Calculated properties

Li10Zn4O9 (P42/nmc), +1.5% equibiaxial strain in (001)
functional: SG4
calculated smallest direct gap: 2.304 eV

Ba4Hf3O10 (I4/mmm)
functional: LAK
remark: doubtful: the k-points may have missed a band edge, or a crossing of bands
calculated smallest direct gap: 4.430 eV

Al3BAs4 (Cm), on the lattice of Ga3BAs4
functional: HSE06 hybrid DFT
calculated smallest direct gap: 1.670 eV

Mo2W2S7Te (P3m1), under uniaxial strain of +1.6% in the [11-20] direction
functional: B1WC
calculated smallest direct gap: 1.855 eV